Within r2SCAN+rVV10//rev-vdW-DF2, the reaction NH3* → NH2* + H* on Mo(111) (remark: the same calculation in rev-vdW-DF2 missed its lab check) is found to have an activation energy from the adsorbed reactant of 0.83 eV and a TS energy vs. gas-phase reactant of -0.37 eV. The band of the rock of SiH3 bonded to Ge (2 modes per cell) at the reacting site after the step SiH3CH3(g) → SiH3* + CH3* (at neighbouring atoms of two dimers in one row (bare Ge and bare Ge)) on Si(001)-(2×1) slab with the remaining surface sites passivated by hydrogen (in-plane cell area of 2.4 nm²) was studied in PBEsol (remark: the product may have lower forms), where its intensity-weighted mean harmonic frequency equals 480 cm⁻¹.